{"compound": "Sc6Pb5", "space_group": "Ibam", "method": "r²SCAN", "reflectance (450 nm) [%]": 47, "reflectance (550 nm) [%]": 50, "reflectance (633 nm) [%]": 52, "reflectance (650 nm) [%]": 52}